DFT results

Formula  Symmetry  Theory  Unscreened plasma frequency [eV]  Root mean square (RMS) electron velocity on the Fermi surface [×10⁵ m/s]  Interconnect figure of merit ρλ [×10⁻¹⁶ Ω m²]  Minimum unscreened plasma frequency [eV]  max. plasma freq. [eV]  Resistivity × MFP along the best axis [×10⁻¹⁶ Ω m²]
CaPd5  P6/mmm  r2SCAN  4.92  4.37  9.69  4.50  5.68  6.81
TiAgAu  P4/nmm  r2SCAN  4.23  5.02  14.8  2.90  4.76  11.9
Ti4Ga3  P6/mmm  r2SCAN  3.79  4.82  17.4  3.07  4.93  10.7
CoPtGe2  Pmc2_1  r2SCAN  3.54  6.53  26.1  2.51  4.93  13.7
Zr5Co2  C2/c  r2SCAN  1.69  1.75  32.7  1.43  1.94  26.2
La2Ag3Al  Fmmm  r2SCAN  3.39  3.67  17.0  3.19  3.50  15.2
Ti10C9  C2/c  r2SCAN  2.43  3.10  29.1  2.07  2.84  22.2
NaCu2MnCl6  C2/c  r2SCAN+U  0.67  0.90  109  0.45  0.79  86.5